DFT-r2SCAN run on interstitial F in a stack of orthorhombic Hf0.5Zr0.5O2 between W(001) electrodes with 6.0 more O per nm², 2.5 Å from the electrode's outer plane at interface 1, 7.5×10¹³ per cm² (remark: one site in one model; the defect moves or rebonds away from this site; includes a wider rearrangement of the stack; only its sign was checked against measurements) finished: shift of the electron barrier (positive if the effective work function rises) = 0.17 eV
DFT-PBEsol run on Ta vacancy in a stack of amorphous Al2O3 between TaN(001) electrodes with 4.8 more O per nm², electrode plane in contact with the oxide, interface 1, first shell of 5 N + 1 O, defect coverage 8.0×10¹³ cm⁻² (remark: one site in one model; only its sign was checked against measurements) finished: shift of the electron barrier (positive if the effective work function rises) = 0.25 eV
DFT-HSE06 run on Ti vacancy in a stack of amorphous HfO2 between TiN(001) electrodes, electrode plane in contact with the oxide, interface 1, first shell of 5 N + 1 O, defect coverage 8.6×10¹³ cm⁻² (remark: one site in one model; only its sign was checked against measurements) finished: shift of the electron barrier (positive if the effective work function rises) = 0.15 eV
LAK run on an N vacancy in a stack of amorphous HfO2 between TaN(001) electrodes, in the electrode's outer plane at interface 1, at a site bonded to 1 Hf + 5 Ta, 8.0×10¹³ per cm² (remark: one site in one model; only its sign was checked against measurements) finished: shift of the electron barrier (positive if the effective work function rises) = -0.15 eV
DFT-r2SCAN run on N on O's site in a stack of orthorhombic Hf0.5Zr0.5O2 between TiN(111) electrodes with 5.6 more O per nm², 4.0 Å from the electrode's outer plane at interface 1, in the orthorhombic Hf0.5Zr0.5O2, at a site bonded to 2 Hf + 1 Zr, 6.3×10¹³ per cm² (remark: one site in one model; the oxide holds a little charge at the Fermi level; only its sign was checked against measurements) finished: shift of the electron barrier (positive if the effective work function rises) = 0.19 eV
LAK run on oxygen vacancy in Pt(111)/a-HfO2/Pt(111) stack, mixed Hf/Pt site (2 Hf, 1 Pt), 2.1 Å from the electrode's outermost plane at interface 1, 9.9×10¹³ cm⁻² (remark: one site in one model; includes a wider rearrangement of the stack; run without spin; only its sign was checked against measurements) finished: shift of the electron barrier (positive if the effective work function rises) = -0.29 eV
DFT-r2SCAN run on interstitial H in a stack of monoclinic HfO2(010) between Mo(110) electrodes with 5.6 more O per nm², in HfO2 (monoclinic), d = 4.1 Å from the outer electrode plane at interface 1, 9.4x10^13 cm^-2 (remark: one site in one model; the defect moves or rebonds away from this site; only its sign was checked against measurements) finished: shift of the electron barrier (positive if the effective work function rises) = -0.03 eV
LAK run on oxygen vacancy in an O-excess (1.1 nm⁻²) stack of amorphous SiO2 between Ru(0001) electrodes, mixed Ru/Si site (2 Ru, 1 Si), 1.8 Å from the electrode's outermost plane at interface 2, 10.5×10¹³ cm⁻² (remark: one site in one model; only its sign was checked against measurements) finished: shift of the electron barrier (positive if the effective work function rises) = 0.32 eV
DFT-HSE06 run on substitutional La_Hf in a W(110)/m-HfO2(010)/W(110) stack with 5.6 excess O atoms per nm², site 2.7 Å from the electrode's outer plane (interface 1), 6 O neighbours, 9.4×10¹³ /cm² (remark: one site in one model; another form of the defect shifts it differently; only its sign was checked against measurements) finished: shift of the electron barrier (positive if the effective work function rises) = 0.30 eV
LAK run on oxygen vacancy in a stack of (010)-oriented monoclinic ZrO2 between two TiN(001) electrodes, mixed Ti/Zr site (1 Ti, 2 Zr), 2.0 Å from the electrode's outermost plane at interface 2, 9.2×10¹³ cm⁻² (remark: one site in one model; includes a wider rearrangement of the stack; only its sign was checked against measurements) finished: shift of the electron barrier (positive if the effective work function rises) = 0.12 eV
DFT-HSE06 run on Al site occupied by La in a stack of amorphous Al2O3 between two TiN(001) contacts with an extra 5.2 O per nm², 3.6 Å from the electrode's outer plane at interface 1, in the amorphous Al2O3, at a site bonded to 1 N + 5 O, 8.6×10¹³ per cm² (remark: one site in one model; the defect moves or rebonds away from this site; includes a wider rearrangement of the stack; only its sign was checked against measurements) finished: shift of the electron barrier (positive if the effective work function rises) = -0.97 eV
DFT-HSE06 run on C on O's site in a stack of amorphous Ta2O5 between TiN(001) electrodes with 5.2 more O per nm², in the electrode's outer plane at interface 1, at a site bonded to 1 Ta + 1 Ti, 8.6×10¹³ per cm² (remark: one site in one model; the defect moves or rebonds away from this site; includes a wider rearrangement of the stack; only its sign was checked against measurements) finished: shift of the electron barrier (positive if the effective work function rises) = 0.02 eV
DFT-r2SCAN run on interstitial H in a stack of amorphous HfO2 between Ti3AlC(001) electrodes, 0.9 Å from the electrode's outer plane at interface 1, 7.2×10¹³ per cm² (remark: one site in one model; the oxide holds a little charge at the Fermi level; only its sign was checked against measurements) finished: shift of the electron barrier (positive if the effective work function rises) = 0.04 eV
DFT-HSE06 run on interstitial O in a stack of amorphous Al2O3 between Ru(0001) electrodes, 3.5 Å inside the electrode from interface 1, 10.5×10¹³ per cm² (remark: one site in one model; run without spin; only its sign was checked against measurements) finished: shift of the electron barrier (positive if the effective work function rises) = -0.02 eV
LAK run on Y_Hf in the Ru(0001)/a-HfO2/Ru(0001) stack, mixed O/Ru site (5 O, 3 Ru), 2.7 Å from the electrode's outermost plane at interface 1, 10.5×10¹³ cm⁻² (remark: one site in one model; only its sign was checked against measurements) finished: shift of the electron barrier (positive if the effective work function rises) = 0.25 eV
DFT-r2SCAN run on O site occupied by F in a stack of amorphous SiO2 between two TiN(001) contacts with an extra 1.7 O per nm², mixed Si/Ti site (2 Si, 1 Ti), 2.0 Å from the electrode's outermost plane at interface 1, 8.6×10¹³ cm⁻² (remark: one site in one model; only its sign was checked against measurements) finished: shift of the electron barrier (positive if the effective work function rises) = 0.13 eV